Simulation summary

orthorhombic Cs₄Ca₄AsPSb₂ in No. 39, at 3 GPa | r2SCAN (remark: doubtful) | hole effective mass (harmonic mean over directions): 2.030 m₀
Zr3FeCu in Fmmm | PET-OMat-S (machine-learned potential) | volume: 19 Å^3/atom